Relaxed structures from a DFT study of Sc on Al's site next to Y on Al's site in AlN (P63mc)

They can include metastable forms, forms that only their symmetry keeps from distorting, and reference structures, such as a clean host or a free molecule. Many lattices were held, and may come from another functional. Learned potentials proposed many of the starting structures, and made any amorphous part.

A supercell with the defect (78 Al, 80 N, 1 Sc and 1 Y atoms), relaxed in r2SCAN:
160
Lattice="-12.4285 0 0 6.2142 -5.3817 9.9579 -1.5536 13.4542 0" pbc="T T T"
Al -3.113 1.81 0.004
Al -9.299 1.856 0.008
Al -10.872 4.492 0.003
Al -7.749 4.503 0.004
Al -4.671 4.482 0.001
Al -1.564 4.501 0.004
Al -9.31 7.16 0.01
Al -6.211 7.181 0.012
Al -3.127 7.151 0.006
Al -7.761 9.862 0
Al -9.268 12.543 0.002
Al -6.222 12.557 0.004
N -1.794 -0.753 1.803
N -1.555 9.573 1.799
N -7.722 -0.895 1.896
N -4.708 -0.887 1.898
N -10.652 -0.764 1.873
N -9.285 1.847 1.903
N -6.218 1.802 1.895
N -3.142 1.845 1.898
N -0.003 1.792 1.898
N -10.867 4.472 1.903
N -7.756 4.508 1.909
N -4.68 4.486 1.905
N -1.555 4.478 1.9
N -3.138 7.11 1.906
N 0.028 7.113 1.894
N -9.316 7.169 1.912
N -6.214 7.185 1.913
N -10.879 9.861 1.899
N -7.765 9.862 1.908
N -4.652 9.872 1.904
Y -1.576 11.641 2.431
Al -7.76 0.9 2.482
Al -4.671 0.907 2.483
Al -10.826 0.963 2.494
Al -1.606 0.957 2.482
Al -9.301 3.614 2.497
Al -6.221 3.586 2.491
Al -3.122 3.613 2.489
Al 0 3.59 2.49
Al -10.858 6.254 2.495
Al -7.758 6.29 2.507
Al -4.687 6.261 2.507
Al -1.551 6.264 2.484
Al -3.129 8.887 2.48
Al 0.022 8.889 2.479
Al -9.319 8.963 2.492
Al -6.211 8.97 2.502
Al -10.804 11.67 2.494
Al -7.767 11.656 2.499
Al -4.731 11.684 2.484
N -9.314 -1.794 4.396
N -6.212 -1.791 4.392
N -3.103 -1.783 4.385
N -7.768 0.895 4.384
N -4.659 0.899 4.386
N -1.555 0.899 4.387
N 1.556 0.907 4.396
N -9.316 3.595 4.396
N -6.219 3.584 4.391
N -3.106 3.592 4.386
N -0.001 3.588 4.387
N -7.76 6.286 4.416
N -4.673 6.28 4.416
N -1.551 6.276 4.382
N 1.558 6.275 4.393
N -9.325 8.969 4.39
N -6.209 8.968 4.411
N -3.099 8.97 4.38
N -0.004 8.968 4.383
N -0.001 -1.795 4.626
Al -7.764 -0.894 4.985
Al -4.661 -0.892 4.983
Al -1.572 -0.877 5.044
Al 1.577 -0.881 5.033
Al -9.316 1.797 4.978
Al -6.215 1.788 4.975
Al -3.109 1.799 4.979
Al -0.001 1.795 4.982
Al -7.765 4.484 4.986
Al -4.661 4.473 4.972
Al -1.553 4.484 4.977
Al 1.552 4.481 4.976
Al -9.324 7.178 4.984
Al -6.216 7.179 5.026
Al -3.1 7.174 4.97
Al 0 7.172 4.974
Al -1.551 9.84 5.046
Al -7.774 9.874 4.971
Al -4.645 9.877 4.97
Al 1.548 9.868 4.978
N -6.228 -3.568 6.856
N -3.084 -3.569 6.86
N 0.002 -3.613 6.927
N 3.098 -3.582 6.876
N -7.769 -0.892 6.88
N -4.659 -0.897 6.88
N -1.568 -0.876 6.922
N 1.574 -0.884 6.918
N -6.214 1.782 6.872
N -3.104 1.792 6.876
N 0 1.795 6.881
N 3.107 1.787 6.871
N -7.77 4.473 6.886
N -4.653 4.461 6.856
N -1.553 4.483 6.876
N 1.548 4.48 6.868
N -9.332 7.18 6.883
N -3.09 7.181 6.857
N -0.002 7.178 6.865
N -6.217 7.178 6.976
Al -4.606 6.243 7.432
Al -6.212 9.041 7.433
Al -6.218 -1.779 7.47
Al -3.107 -1.781 7.487
Al 0.002 -1.792 7.451
Al 3.113 -1.79 7.482
Al -7.77 0.899 7.47
Al -4.656 0.896 7.469
Al -1.552 0.91 7.489
Al 1.553 0.903 7.482
Al -6.203 3.574 7.451
Al -3.099 3.578 7.471
Al -0.002 3.586 7.471
Al 3.09 3.572 7.455
Al -7.813 6.253 7.488
Al -1.546 6.277 7.465
Al 1.535 6.27 7.452
Al -3.112 8.962 7.482
Al 0.007 8.961 7.484
Al 3.104 8.986 7.451
N 4.659 -4.453 9.34
N -4.656 -4.268 9.296
N 3.061 3.539 9.34
N -6.19 3.568 9.339
N -4.484 6.174 9.295
N 1.504 6.264 9.336
N -1.564 -4.492 9.38
N 1.559 -4.486 9.379
N -3.087 -1.75 9.377
N -0.001 -1.797 9.365
N 3.105 -1.784 9.376
N -6.229 -1.749 9.367
N -4.65 0.897 9.366
N -1.54 0.907 9.381
N 1.539 0.889 9.375
N 4.654 0.907 9.37
N -3.081 3.553 9.37
N 0 3.584 9.371
N 4.512 6.189 9.407
N -1.525 6.27 9.358
Sc -6.158 7.213 9.797
Al -6.232 -3.533 9.95
Al -4.628 4.442 9.949
Al 4.632 4.372 9.906
Al 1.548 4.482 9.949
Al 3.005 7.208 9.908
Al -0.001 -3.585 9.954
Al -6.206 1.778 9.954
